Simulation summary

formula  case  functional  remark  result
amorphous InGaZnO₄ with a low mass density of 5.53 g cm⁻³  Ga atom (bonded to 4 O; 3.88 Å from the defect) at an O vacancy holding two H (charge +2; as one H on metal and a hydroxyl; the missing O was bonded to 1 In and 2 Ga; nearest metals Ga at 1.7 Å, In at 2.2 Å, Ga at 2.5 Å, Zn at 3.0 Å and Ga at 3.5 Å)  r2SCAN  not checked against measurements; a learned potential made the glass; without the cell's charged background, about 0.2 eV higher per unit of positive charge; with the core hole its sign may differ  initial-state Ga 1s binding-energy shift (relative to its element's mean in the defect-free film) 0.24 eV; initial-state Ga 1s binding-energy shift (relative to the same atom without the defect) -0.02 eV
one NH3 molecule on free-standing pristine hexagonal bilayer SiO2  at the transition state for passing through  r²SCAN+rVV10  within the noise  harmonic wavenumber of the guest with the sheet held still (11th highest mode) 95 cm-1